bare Pt(111), etch step CHF3(g) → CHF2 (on 1 Pt) + F (on 1 Pt) (CHF3 breaking its C-F bond), 1.07 nm² cell by r2SCAN+rVV10 (remark: its electronic state is in doubt) => Bader charge of the reacting Pt atom at the transition state 0.24 e, Bader charge of the reacting C atom at the transition state 1.55 e, Bader charge of the reacting F atom at the transition state -0.59 e